Computed values

formula, space group, case, theory, remark, result
cubic Pd2ScY, Fm-3m, "(110) face, 4.8-Å-thick slab", HSE06, -, density of states within about 0.2 eV of the Fermi level 0.582 states/eV per atom
Rh8Pd, I4/mmm, -, rVV10, -, density of states within about 0.2 eV of the Fermi level 1.487 states/eV per atom
tetragonal BiPd2Ca2, P4/mbm, "(100) face, 7.8-Å-thick slab", rev-vdW-DF2, doubtful, density of states within about 0.2 eV of the Fermi level 0.363 states/eV per atom
trigonal AlIn2As3, P-3m1, "(10-10) face, 6.8-Å-thick slab", PBEsol, -, density of states within about 0.2 eV of the Fermi level 0.220 states/eV per atom
hexagonal Al3TiHf2, P63/mmc, "(10-10) face, 13.9-Å-thick slab", HSE06, -, density of states within about 0.2 eV of the Fermi level 0.662 states/eV per atom
trigonal ordered Ba0.5Sr0.5, P-3m1, "(10-10) face, 7.4-Å-thick slab", PBEsol, doubtful, density of states within about 0.2 eV of the Fermi level 2.123 states/eV per atom
monoclinic HgCuO2, C2/m, "(010) face, 7.5-Å-thick slab", PBEsol, -, density of states within about 0.2 eV of the Fermi level 0.367 states/eV per atom; spin polarisation near the Fermi level 49.58 %; largest spin moment on one atom 0.301 μB
RhCu2In, I-4m2, "(100) surface, 7.8 Å film", r2SCAN+SOC, doubtful, density of states within about 0.2 eV of the Fermi level 0.506 states/eV per atom
tetragonal RuSrP, P4/nmm, "(100) face, 8.0-Å-thick slab", r2SCAN+SOC, -, density of states within about 0.2 eV of the Fermi level 0.745 states/eV per atom
tetragonal PdFe2Ti3, P4/mmm, "(110) face, 4.1-Å-thick slab", PBEsol, -, density of states within about 0.2 eV of the Fermi level 0.941 states/eV per atom
cubic GaRu2V, Fm-3m, -, r2SCAN+SOC, -, density of states within about 0.2 eV of the Fermi level 0.140 states/eV per atom
orthorhombic ZnAg2Sc, Cmcm, "(001) face, 9.2-Å-thick slab", mTASK, -, density of states within about 0.2 eV of the Fermi level 0.598 states/eV per atom